Calculated properties

molybdenum mononitride in #38, W dopant on a Mo site, doped with 12.5% tungsten and biaxially strained by -3% in the (10-10) plane; DFT-PBE; density of states within about 0.4 eV of the Fermi level: 0.506 states/eV per atom
ZnCu in #166; DFT (r2SCAN); density of states within about 0.4 eV of the Fermi level: 0.263 states/eV per atom
NbTaN₂ in #174; revPBE; density of states within about 0.4 eV of the Fermi level: 0.116 states/eV per atom
NiPdGeSi in #25; MS2; density of states within about 0.4 eV of the Fermi level: 0.276 states/eV per atom
V2AlC MAX phase in P63/mmc, neutral V vacancy, 32-atom cell; DFT (r2SCAN); density of states within about 0.4 eV of the Fermi level: 0.529 states/eV per atom
GaPt in #198; DFT-PBEsol (remark: doubtful); density of states within about 0.4 eV of the Fermi level: 0.215 states/eV per atom
nickel monosulfide in #164; DFT-PBEsol; density of states within about 0.4 eV of the Fermi level: 0.747 states/eV per atom
WMoP2As2 in P1; DFT-PBE; density of states within about 0.4 eV of the Fermi level: 0.217 states/eV per atom
Ga₂AlAu₃Te₆ in #8; DFT-PBEsol; density of states within about 0.4 eV of the Fermi level: 0.275 states/eV per atom; energy of mixing from AuGaTe2 and AuAlTe2 in the R3m structure: -1.270 meV/atom
Nb3MoS4Se4 in Pm, neutral Se vacancy (site 1 of 4), 24-atom cell; DFT (LDA) (remark: doubtful); density of states within about 0.4 eV of the Fermi level: 0.560 states/eV per atom
Si3CGe2 in I-4m2, neutral Ge vacancy, 30-atom cell; DFT-PBEsol (remark: doubtful); density of states within about 0.4 eV of the Fermi level: 0.078 states/eV per atom
CsCl-type CdSr, In dopant on a Cd site, 6.25% In substitution; RPBE; density of states within about 0.4 eV of the Fermi level: 0.684 states/eV per atom
body-centered cubic vanadium metal; DFT (r2SCAN); density of states within about 0.4 eV of the Fermi level: 1.554 states/eV per atom
Hf₂Ti₃C₂N₃ in #139; DFT (LDA); density of states within about 0.4 eV of the Fermi level: 0.351 states/eV per atom
MoSi in #198; DFT (LDA); density of states within about 0.4 eV of the Fermi level: 0.645 states/eV per atom
InTaS₂ in #156, Br dopant on a S site, on 1 of 18 sublattice sites; DFT-PBE; density of states within about 0.4 eV of the Fermi level: 0.331 states/eV per atom
MoS3 in Imma; DFT-PBE; density of states within about 0.4 eV of the Fermi level: 0.615 states/eV per atom
VNbN₂ in #187, Zr dopant on a Nb site, 11.1% Zr substitution; DFT-PBEsol (remark: doubtful); density of states within about 0.4 eV of the Fermi level: 0.239 states/eV per atom
MoPI in #186, Se dopant on an I site, on 1 of 8 sublattice sites; rev-vdW-DF2; density of states within about 0.4 eV of the Fermi level: 0.267 states/eV per atom
Ti₃CN₂ in #11; revTPSS; density of states within about 0.4 eV of the Fermi level: 0.333 states/eV per atom
TaW2CN2 in Cm; DFT-PBE; density of states within about 0.4 eV of the Fermi level: 0.281 states/eV per atom
TiTaAl6 in Cmmm; DFT-PBEsol; density of states within about 0.4 eV of the Fermi level: 0.319 states/eV per atom
Ni₄As₃Se₅ in #146, Pd dopant on a Ni site (next to 3 As and 3 Se), on 1 of 8 sublattice sites; DFT-PBEsol; density of states within about 0.4 eV of the Fermi level: 0.525 states/eV per atom
CuMg₆Sb in #38; DFT (LDA); density of states within about 0.4 eV of the Fermi level: 0.339 states/eV per atom
NbWVTiO₈ in #47; PBE+U; density of states within about 0.4 eV of the Fermi level: 0.357 states/eV per atom; spin polarisation near the Fermi level: 49.55 %; largest spin moment on one atom: 1.729 μB
Sn₆CuAu₂Ag₃ in #148; DFT (r2SCAN); density of states within about 0.4 eV of the Fermi level: 0.351 states/eV per atom
SnCdZn₃Ag₃ in #25, Sb dopant on a Sn site, on 1 of 4 sublattice sites; DFT (LDA); density of states within about 0.4 eV of the Fermi level: 0.294 states/eV per atom
PdTeSe in #156; DFT (r2SCAN); density of states within about 0.4 eV of the Fermi level: 0.403 states/eV per atom
Ti₂SiGe in #47, neutral H at an interstitial site, 32-atom supercell; DFT-PBE; density of states within about 0.4 eV of the Fermi level: 0.632 states/eV per atom
AlGaIr₄Be₂ in #166, Si dopant on an Al site, on 1 of 4 sublattice sites; DFT-PBEsol (remark: doubtful: the average over energy may be far from the value at the Fermi level itself, and can even change the other way); density of states within about 0.4 eV of the Fermi level: 0.246 states/eV per atom
TiSSe in P3m1; DFT (LDA); density of states within about 0.4 eV of the Fermi level: 0.280 states/eV per atom
Al₅Ti₃ in #47, neutral Ti on the Al site (site 1 of 4), 32-atom supercell; DFT-PBE; density of states within about 0.4 eV of the Fermi level: 0.651 states/eV per atom